First-principles data

Q: What does WC give for the point defect Pb$_{Au}$ in K$_3$Au$_3$As$_2$ in R$\bar{3}$m (1/12 substitution) (remark: doubtful: it includes the strain energy of another functional's geometry)?
A: The substitution energy is 1.51 eV.